Simulation summary

Ag₃Co₃Al intermetallic [R3m], ferromagnetic configuration
functional: AM05
magnetic moment per atom: 0.48 μ_B/atom

strontium vanadium fluoride SrVF₆ [R3̄m], ferromagnetic configuration
functional: PBEsol
magnetic moment per atom: 0.12 μ_B/atom